Simulation summary

formula; system; method; remark; result
clean Ru(0001) surface; "isopropoxodimethylaluminium adsorbed on a full inhibitor layer of (dimethylamino)trimethylsilane (bound by SiMe3(NMe2) → SiC5H14N* + ½ H2; 1.9 per nm²), less one molecule per cell,, 1.57 nm² supercell, gas pressure 10 Pa"; transition-state theory on r2SCAN+rVV10; "not checked against measurements; with estimated vibrations"; log10 θ_mol,eq (fractional, non-reactive) at 250 °C 0.0
gas-phase dissociative electron attachment e⁻ + SiMe3(dmae) → SiMe3⁻ + dmae; dmae: 2-dimethylaminoethoxo; PBE0-D3(BJ)//ωB97X-D3(BJ); not checked against measurements; thermodynamic threshold energy at 0 K 3.95 eV
water-solvated [WO(C6H4O2)(OH)2(H2O)] complex; "distorted octahedral, singlet, ligand bound by 2 phenolic O; ligand, in any protonation state: catecholate"; ωB97M-V/SMD//B3LYP-D4 with no outer waters; -; "E_HOMO -8.208 eV; lowest virtual orbital energy εL (possibly a diffuse state) -0.080 eV; continuum solvation energy -125.1 kJ/mol; dipole moment μ 11.11 D"
oxygen vacancy close to the interface between amorphous SiO2 and (-201) β-Ga2O3; 1.0 Å into the β-Ga2O3 from interface 1, total charge 0, reaction: the O vacancy + H2 → 2 H on its cations; RPBE; "one path at one site in one model; a lower spin state wasn't relaxed; not checked against measurements"; ΔE = E_final − E_initial -2.88 eV
the gas-phase ligand exchange WF6 + Zn(C2H5)2 → W(C2H5)F5 + Zn(C2H5)F; -; transition-state theory with Eckart tunneling on ωB97M-V//ωB97X-D3(BJ); not checked against measurements; "log₁₀ reaction probability per collision (100 °C, high-pressure limit) -13.9; log₁₀ reaction probability per collision (200 °C, high-pressure limit) -12.2; log₁₀ reaction probability per collision (300 °C, high-pressure limit) -11.0; log₁₀ reaction probability per collision (400 °C, high-pressure limit) -10.2"
unsupported (110) nanosheet comprising 8 cationic layers of orthorhombic Pca21-ZrO2; polarization along c, NH3 adsorbed on both sides, 3 per side per 37 Å² surface cell; r2SCAN+rVV10; not checked against measurements; "cation-plane spacing d(1–2), numbered from the outermost plane, mean of top and bottom 1.503 angstrom; cation-plane spacing d(2–3), numbered from the outermost plane, mean of top and bottom 2.096 angstrom; cation-plane spacing d(3–4), numbered from the outermost plane, mean of top and bottom 1.575 angstrom; cation-plane spacing d(4–5), numbered from the outermost plane, mean of top and bottom 2.069 angstrom"
amorphous InGaZnO4 (cooled at 3 K/ps); Ga atom (bonded to 4 O at 1.79 to 1.89 Å), defect-free, quenched sample 3; r2SCAN with semicore states; "such values missed their lab check; a learned potential made the glass"; ⁷¹Ga C_Q -22.8 MHz
beta-gallium oxide; complex formed by a H interstitial and a Ca-for-Ga substitution, q = 0, 6-coordinate Ga site, point group C1; PBEsol at r2SCAN's lattice; -; "defect bond length d_H-O from a single-k-point calculation in the 80-site supercell 1.036 angstrom; d(H···O) to the closest acceptor faced by the defect H (80-site supercell, 1 k-point) 1.539 angstrom"
bare α-Al2O3(0001) slab; "etch step *OH + *OH → *O + H2O(g) (H2O forming from OH and a neighbouring OH; once the site has reacted with 2 HBr), cell area 1.37 nm²"; r2SCAN+rVV10; "not checked against measurements; may include halogens' moves to other cations; other bonds change too; the initial surface may have a lower form"; reaction energy (to the separated products, at the best site found) 2.84 eV
aqueous cleavage of the Si-N bond of SiF3-N(SiH3)2 (a cluster model of silicon nitride) by HO2⁻ (keeping its O-O bond); with 3 extra explicit water molecules and 1 M etchant, via an associative route; ωB97M-V/SMD//B3LYP-D4; this method missed its lab check; "electronic energy of the fourth transition state (Si–N bond breaking) with respect to the isolated reactants -129.0 kJ/mol; electronic energy change from the isolated reactants to the product complex -149.0 kJ/mol"
hydroxylated monoclinic HfO2(001), with 7.6 bridging OH per nm²; etch step *Hf + *OH + HCl(g) → *Hf-Cl + H2O(g) (HCl turning OH into H2O), 1.06 nm² supercell; r2SCAN+rVV10; -; bond length of the newly formed Hf–Cl bond in the product state 2.73 angstrom
gaseous Ge(dmamp)2; name: bis(1-dimethylamino-2-methyl-2-propoxo)germanium; B2GP-PLYP-D3(BJ)//ωB97X-D3(BJ); not checked against measurements; "IP_vert 7.01 eV; adiabatic ionization energy (AIE) 6.22 eV"
gaseous Li(Me-amd)⁺; doublet, cation of: (N,N'-dimethylacetamidinato)lithium; ωB97X-D3(BJ); -; ZPE 3.569 eV
β-Si3N4(0001) with 6.0 OH and 6.0 NH per nm²; reaction OH* + EtOH → OEt* + H2O (EtOH = ethanol), 1.50 nm² cell, gas at 10 Pa; transition-state theory on r2SCAN+rVV10; "not checked against measurements; the slab has a lower form"; "−kB d ln k_des/d(1/T) of the gaseous product at 250 °C 0.44 eV; log10(ν_des / s⁻¹) of the gaseous product at 250 °C 16.6; lg(k_des/s⁻¹) for gaseous product desorption, T = 250 °C 12.4"
CHCC adsorbed on Si-terminated ZrSi2(021) (axes c < a < b); -; rev-vdW-DF2; -; "minimum adsorbate–surface C–Si distance 1.84 angstrom; minimum adsorbate–surface C–Zr distance 2.37 angstrom; longest carbon-carbon bond length in the adsorbate 1.35 angstrom; C-H bond length of the adsorbed species 1.10 angstrom"
amorphous In-Ga oxide (In:Ga = 1:2); Ga atom (bonded to 4 O at 1.82 to 1.90 Å) (the lower in coupling of 2 such), defect-free, quenched sample 2; r2SCAN with semicore states; "such values missed their lab check; a learned potential made the glass"; ⁷¹Ga C_Q -17.9 MHz